Calculated properties

compound & space group & method & remark & calculated electronic band gap [eV] & experiment \\
\hline
Sm$_6$WO$_{12}$ & R$\bar{3}$ & DFT-HSE06 & 4f levels left out & 4.40 & - \\
Tm$_5$Pt$_2$ & C2/c & r²SCAN+rVV10 & 4f levels left out & 0.00 & - \\
AgInGeSe$_4$ & I$\bar{4}$ & DFT-r2SCAN & - & 1.36 & AgInGeSe4 (tetragonal): band gap = 1.58 eV \\
Pr2NiZrO6 & P21/c & r²SCAN+U & 4f levels left out & 4.20 & - \\